At the transition-state theory on HSE06-D3(BJ)//r²SCAN+rVV10 level, the reaction O-H* + MoOF4 → O-MoOF3* + HF on methylated amorphous SiO2 (a model of SiOCH), with 2.8 Si-CH3 and 1.4 OH per nm² (1.45 nm² cell, gas at 10 Pa) (remark: r2SCAN+rVV10 missed its lab check on sticking probabilities; one patch of a glass that a learned potential made; the slab may have a lower form) shows a log10 of the net rate per site in s⁻¹, ignoring competing reactions (150 °C) of 0.2, a log10 of the net rate per site in s⁻¹, ignoring competing reactions (250 °C) of 0.0, a log10 of the net rate per site in s⁻¹, ignoring competing reactions (350 °C) of -0.1 and a log10 of the net rate per site in s⁻¹, ignoring competing reactions (450 °C) of -0.1.